* C₈H₂₀N₆O₄S₂ (No. 2): r2SCAN+rVV10 electrons per atom (filled shells, C 2p) 2.5, band centre from the valence band top (filled shells, C 2p) -5.40 eV, electrons per atom (filled shells, H 1s) 0.6, band centre from the valence band top (filled shells, H 1s) -6.89 eV, electrons per atom (filled shells, O 2p) 4.7, band centre from the valence band top (filled shells, O 2p) -3.63 eV
* IrO(Se2O5)(SeO3) (Cc): r2SCAN+rVV10 electron mass (at 10° from [101]) 2.4 m_e, electron mass (along b) 7.8 m_e, electron mass (at 15° from [10−1]) 11 m_e